Mg2BiN [R-3m]
functional: PBEsol
N(E) within ~0.2 eV of EF: 0.126 states/eV per atom
GH: 37.73 GPa
Hill-averaged Young's modulus: 96.97 GPa
single-crystal elastic constant C11: 200.1 GPa
single-crystal elastic constant C12: 58.66 GPa
single-crystal elastic constant C13: 14.12 GPa

tantalum molybdenum sulfide (TaMoS4) [Pc, monoclinic], freestanding sheet, layer number N = 1
functional: rVV10
N(E) within ~0.2 eV of EF: 0.528 states/eV per atom